Computed values

Within DFT (r2SCAN), VTa2C3 (space group #164) is found to have a G of 222 GPa and a Young's modulus of 533 GPa.